amorphous In-Ga-Zn-O (In:Ga:Zn = 4:1:1), In atom (bonded to 5 O; 3.62 Å from the defect) at an O vacancy (charge 0; the missing O was bonded to 2 In, 1 Ga and 1 Zn; nearest metals Ga at 1.3 Å, In at 2.0 Å, In at 2.4 Å, Zn at 2.5 Å and In at 3.5 Å) by HSE06 on r2SCAN geometries (remark: such values missed their lab check, which had only other elements; a learned potential made the glass) -> indium-115 quadrupolar coupling C_Q 218 MHz
TiN (100), bare, full inhibitor layer of 1-hexyne (bound by BuCCH → C6H9* + ½ H2), 1.78 nm² periodic slab, molecular surface concentration 5.6 nm⁻² by r2SCAN+rVV10 (remark: its electronic state is in doubt; the full layer is unfavourable at 200 °C and 100 Pa) -> average C-Ti bond length to the surface 2.06 Å, average Bader charge on each molecule's largest adsorbed fragment -0.56 e, dipole moment change per cell with respect to the uninhibited surface (positive end outward = positive) -0.84 e Å
diamond cubic Si (space group Fd-3m), vacancy of Si next to interstitial F, charge -1, spin 1, about C3v symmetry, nucleus: Si with 4 Si at 2.35 to 2.36 Å, 3.89 Å from the atom with the most spin, mean of 3 alike by r2SCAN on HSE06 geometries -> Voronoi spin population of the atom 0.027 electrons
gaseous WO2(OiPr)2 by PBE0-D3(BJ) -> shortest W-O bond length (center to ligand) 1.706 Å, maximum centre–ligand W–O bond distance 1.854 Å, central W atomic charge from intrinsic atomic orbitals 1.92 e, QTAIM charge on the central W 2.94 e
α-Al2O3 (space group R-3c), As on Al's site, charge -3, spin 1/2, about C1 symmetry, nucleus: Al with 6 O at 1.85 to 2.02 Å, 2.67 Å from the atom with the most spin by HSE (remark: this charge is never the stable one; the isotropic part lacks core polarization) -> aluminum-27 A-tensor principal value closest to zero 12.8 MHz, intermediate-magnitude principal component of A(²⁷Al) 12.9 MHz, largest-magnitude principal value of the ²⁷Al hyperfine tensor 27.8 MHz
CF3COOH on amorphous SiO2 with 2.1 trimethylsiloxy (OSiMe3) and 2.1 OH groups per nm², coverage 0.69 per nm², reacted: C3H4O2F3 (with CH3 from the surface, on Si) by rev-vdW-DF2//r2SCAN+rVV10 (remark: not checked against measurements; one small patch, and a learned potential made the glass; the surface is metastable, as it has a lower form; other products may be lower) -> reactive adsorption energy from the gas (negative if exothermic) -1.50 eV
GaInO4Zn (space group R3m), calcium on the gallium site, ordered structure, charge state -1, phonon-carrier scattering neglected, directionally averaged by HSE06 (partly with r2SCAN force constants) + T-matrix and Boltzmann transport (remark: the same calculation in r2SCAN missed its lab check on dopants that give free carriers; the defect's scattering is probably a little low; the real, disordered material conducts heat much less well) -> lattice heat conductivity for 1 × 10¹⁷ defects per cubic centimetre at 300 K 25.4 W m-1 K-1, κ_L at 300 K with 1 × 10¹⁸ defects/cm³ 25.4 W m-1 K-1, lattice thermal conductivity at 300 K for a defect concentration of 1 × 10¹⁹ cm⁻³ 25.1 W m-1 K-1, κ_L at 300 K with 1 × 10²⁰ defects/cm³ 22.8 W m-1 K-1, lattice thermal conductivity κ_L (300 K, 1e21 defects/cm³) 15.7 W m-1 K-1
the reaction SiBr4* → SiBr3* + Br* on Si-terminated tetragonal WSi2(112) by r2SCAN+rVV10//rev-vdW-DF2 (remark: not checked against measurements) -> energy change of the surface reaction, each species adsorbed on its own -1.83 eV
theta-Al2Cu (space group I4/mcm), silver on the aluminum site by r²SCAN (remark: not checked against measurements) -> lowest principal elastic dipole moment (positive sign: defect expands the lattice) -1.3 eV, intermediate eigenvalue of the elastic dipole tensor (positive for lattice expansion) 1.4 eV, maximum eigenvalue of the elastic dipole tensor P_ij (positive = expansive) 3.6 eV
amorphous In-Ga-Zn-O (In:Ga:Zn = 5:1:6), O atom (neighbours Zn at 1.91 Å (which has 4 O), Zn at 1.95 Å (4 O), Zn at 1.96 Å (5 O), Zn at 2.34 Å (5 O)), quenched structure 1, no defects, broadening of 1 eV, energy axis shifted so the ZnO peak matches experiment by r2SCAN with a full core hole (remark: not checked against measurements; a learned potential made the glass) -> O K-edge absorption intensity at the top of peak 1 of 2 (as a cross section) 1.14 Mb, peak absorption cross section at the oxygen K edge (2nd peak out of 2) 0.49 Mb
bare W(110) slab, reaction Ru(EtCp)2 → C14H17Ru* + H* (by C-H scission; Ru(EtCp)2 = bis(ethylcyclopentadienyl)ruthenium) at a full inhibitor layer of acetic acid (bound by AcOH → C2H3O2* + ½ H2; 7.4 per nm²), less one molecule per cell,, cell footprint 1.48 nm² by optB88-vdW//r2SCAN+rVV10 (remark: not checked against measurements) -> ΔE‡ relative to the separated reactants 1.39 eV, reaction barrier from the adsorbed state 1.93 eV, ΔE_TS, inhibited minus uninhibited surface, each at its best site 4.51 eV, reaction energy from the separated reactants to the adsorbed products 1.05 eV
β-N4Si3, titanium on the silicon site complexed with a hydrogen interstitial defect, charge -2, spin 1/2, about Cs symmetry, nucleus: Si with 4 N at 1.67 to 1.82 Å and 1 H at 1.75 Å, 2.84 Å from the atom with the most spin, mean of 2 alike by r2SCAN on HSE06 geometries (remark: the isotropic part lacks core polarization) -> ²⁹Si Fermi contact term -13.3 MHz, ²⁹Si anisotropic hyperfine parameter b (with A∥ = a + 2b) -0.99 MHz